Calculated properties

According to PBEsol, orthorhombic Ca₆Zn₅Sn [Immm] has a bulk modulus B_0 of 38 GPa. At the PBEsol level, W4Mo3 [C2/m] shows a lowest ω_opt(Γ) (< 0 if imaginary) of 144.8 cm⁻¹. According to PET-OMat-S (machine-learned potential), Ga2AlAsTe3 [Cm] has a bulk modulus B_0 of 33 GPa. At the PBEsol level, La substituting for Ca in Ba2CaMg3 [P4/mmm] (1 in 4) shows a mean density of states in a window of roughly ±0.4 eV centred on E_F of 0.946 states/eV per atom. According to PET-OMAD-S (machine-learned potential), Li4ScIn3Te8 [C2/m] has a ΔH_f of -0.67 eV per atom. At the EAM (force field) level, tetragonal Ta₄W₅ [I4/mmm] shows a lowest ω_opt(Γ) (< 0 if imaginary) of 84.80 cm⁻¹. According to MACE-MPA-0 (machine-learned potential), the cubic MoCr (110) surface [Pm-3m] (t_film = 6.3 Å) has a surface energy per unit area of 2.74 J/m^2. At the r²SCAN level, orthorhombic CuCoNiO₄ [Imma] shows a cell parameter a of 5.674 Å, a b lattice parameter of 5.723 Å and a cell length c of 8.022 Å.